r2SCAN gives AlRu2Sc (Imm2) a scandium electric field gradient (Vzz) of -2.89 ×10²¹ V/m², an electric field gradient asymmetry η at the scandium nucleus of 0.92, a Sc quadrupolar coupling constant CQ (absolute value) of 15.4 MHz, a frequency of the uppermost Sc NQR line of 2.99 MHz, an aluminum electric field gradient (Vzz) of -1.29 ×10²¹ V/m² and an electric field gradient asymmetry η at the aluminum nucleus of 0.20.
r2SCAN+rVV10 predicts that C10H8Cl2N2O2 (Cc) has a N 2p electron count per atom (filled states) of 3.7, an occupied N 2p band centre relative to the VBM of -4.94 eV, a Cl 3p electron count per atom (filled states) of 5.1 and an occupied Cl 3p band centre relative to the VBM of -2.29 eV.
r2SCAN predicts that the Mössbauer signal from 193Ir nuclei in In4IrMg (Pmma) has an Ir isomer shift relative to Ir metal of -0.45 mm/s.
r2SCAN+U shifted to the HSE06 gap gives V2Mn2BaO8 (I41/acd) an absorption threshold for vertical transitions at α = 1 μm⁻¹ of 3.54 eV, a theoretical absorption onset relative to the band gap of 0.05 eV, an absorption threshold for vertical transitions at α = 10 μm⁻¹ of 3.66 eV, a direct absorption coefficient at 589 nm of 0.00 per μm and an ideal solar cell efficiency η (thickness L = 0.5 μm, direct absorption) of 1.1 %.
r2SCAN+rVV10 gives MnEuBaS3 (Cmcm) a Drude plasma energy ħΩ_p of 0.49 eV, a √⟨v_F²⟩ of 1.05 ×10⁵ m/s, a product of resistivity and mean free path of 281 ×10⁻¹⁶ Ω m², a lowest plasma frequency ωp of 0.23 eV, a maximum Drude plasma frequency of 0.59 eV and a ρ × λ (best axis) of 157 ×10⁻¹⁶ Ω m².
HSE06 gives K2HgCdF6 (P21/c) a theoretical minimum direct energy gap of 3.90 eV, a theoretical E_gap with SO coupling of 3.82 eV and a theoretical SOC-corrected minimum direct gap of 3.82 eV.
r2SCAN+U gives Cu3LaTl2F12 (P-1) an avg. Bader vol. (Tl) of 29.8 Å3, an avg. Bader vol. (La) of 16.8 Å3, an avg. Bader vol. (Cu) of 8.4 Å3 and an avg. Bader vol. (F) of 13.7 Å3.
r2SCAN gives In2PtPd (Fm-3m) a Re(ε) at 633 nm of -2.0 and an ε″(633 nm) of 5.8.
r2SCAN predicts that Sc4NiGa (P21/m) has a width of the hyperbolic frequency range of 0.00 eV and an average interband ε₂ between 800 and 2500 nm of 35.
r2SCAN+SOC gives KVO2(SO4)·H2O (P212121) a magnitude of the valence-band spin splitting of 0.00 meV and a conduction-band spin splitting Δc of 0.00 meV.
r2SCAN gives Mg4PtZn2 (R-3m) an intensity reflection coefficient at 450 nm of 72 %, an intensity reflection coefficient at 550 nm of 74 %, an intensity reflection coefficient at 633 nm of 73 % and an intensity reflection coefficient at 650 nm of 72 %.
r2SCAN+rVV10 predicts that C6H4Cu2N2S2 (Ama2) has an electron density-of-states effective mass of 1.8 mₑ, a CB effective density of states at 300 K of 6e+19 cm⁻³, a CB1–CB2 separation of 0.03 eV, an effective hole mass of 1.2 mₑ, a valence-band density-of-states effective mass of 2.0 mₑ and an effective DOS Nv (T = 300 K) of 7.2e+19 cm⁻³.